Calculated properties

Ir-193 Mossbauer data on Y2ScIr2 intermetallic in C2/m was studied in r²SCAN, where its average isomer shift relative to Ir metal equals 2.29 mm/s.
Within r²SCAN, Ir-193 Mossbauer data on Sc5Ir4Sn intermetallic in P4/mmm is found to have an average isomer shift relative to Ir metal of 1.27 mm/s.